crystal & space group & case & method & remark & result & measured \\
\hline
MgZn$_{2}$O$_{3}$ & Cc, No. 9 & uniaxial [001] strain of -1.5% & PBEsol & - & lattice constant a 9.732 Å; cell parameter along the b axis 5.653 Å; c 6.049 Å; ρ 4.762 g/cm³; mean nearest-neighbour (NN) spacing 1.966 Å; shortest Zn–X distance (X in the first shell) 1.969 Å & - \\
Mn$_{2}$PI & P3m1, No. 156 & - & rVV10 & - & lattice constant a 4.015 Å; c 6.950 Å; ρ 4.583 g/cm³; mean nearest-neighbour (NN) spacing 2.417 Å & - \\
Ga2AlSb3 & Pm & - & r²SCAN & - & lattice constant a 7.528 Å; cell parameter along the b axis 4.354 Å; c 10.65 Å; ρ 5.059 g/cm³; mean nearest-neighbour (NN) spacing 2.660 Å; ∠(a, c) of the conventional cell 90.05 deg & - \\
Co3Au3Sn2 & Amm2 & - & PBEsol & doubtful & lattice constant a 4.081 Å; c 11.20 Å & - \\
CuInAsCl & I2$_{1}$2$_{1}$2$_{1}$, No. 24 & +1% biaxial strain parallel to (100) & PBEsol & - & lattice constant a 5.768 Å; cell parameter along the b axis 6.158 Å; c 10.93 Å; ρ 4.939 g/cm³; mean nearest-neighbour (NN) spacing 2.413 Å; shortest Cu–X distance (X in the first shell) 2.329 Å & - \\
SnSi7C8 & P3m1 & - & PBEsol & - & lattice constant a 3.139 Å; c 20.63 Å; ρ 3.881 g/cm³; mean nearest-neighbour (NN) spacing 1.896 Å & - \\
AlB2-type ErSi$_{2}$ & - & -2% biaxial strain parallel to (0001) & PBEsol & - & lattice constant a 3.945 Å; c 3.893 Å; ρ 7.072 g/cm³; mean nearest-neighbour (NN) spacing 2.517 Å; shortest Si–X distance (X in the first shell) 2.277 Å; maximum first-shell Si–neighbour separation r$_{max}$ 2.277 Å & unstrained ErSi2 (P6/mmm): density = 7.257 g/cm³ (X-ray); unstrained ErSi2 (hexagonal, P6/mmm): a = 3.78 Å \\
AgAlTe2 & I-42d & - & PBE & - & lattice constant a 6.409 Å; c 12.24 Å; ρ 5.152 g/cm³; mean nearest-neighbour (NN) spacing 2.699 Å; shortest Te–X distance (X in the first shell) 2.661 Å; maximum first-shell Te–neighbour separation r$_{max}$ 2.812 Å & a = 6.309, c = 11.85 Å (chalcopyrite, 298 K) \\
VSiC$_{2}$ & P3m1, No. 156 & -1.6% biaxial strain parallel to (0001) & PBEsol & - & lattice constant a 3.057 Å; c 10.46 Å; ρ 4.042 g/cm³; mean nearest-neighbour (NN) spacing 1.886 Å; shortest V–X distance (X in the first shell) 1.905 Å; maximum first-shell V–neighbour separation r$_{max}$ 1.997 Å & - \\
CaMn$_{4}$O$_{8}$ & R-3m, No. 166 & -0.5% biaxial strain parallel to (0001) & PBEsol & - & lattice constant a 5.582 Å; c 16.71 Å; ρ 4.284 g/cm³; mean nearest-neighbour (NN) spacing 1.942 Å; shortest O–X distance (X in the first shell) 1.893 Å; maximum first-shell O–neighbour separation r$_{max}$ 1.930 Å & - \\
PtNi3Si4 & Pm & - & r²SCAN & - & lattice constant a 5.235 Å; cell parameter along the b axis 3.401 Å; c 5.720 Å; ρ 7.884 g/cm³; mean nearest-neighbour (NN) spacing 2.301 Å; ∠(a, c) of the conventional cell 90.21 deg & - \\
Hf$_{3}$NbC$_{2}$N$_{2}$ & Cm, No. 8 & uniaxial [001] strain of -4.5% & PBE & - & lattice constant a 10.81 Å; cell parameter along the b axis 3.253 Å; c 5.327 Å; ρ 12.20 g/cm³; mean nearest-neighbour (NN) spacing 2.216 Å; shortest Nb–X distance (X in the first shell) 2.170 Å & - \\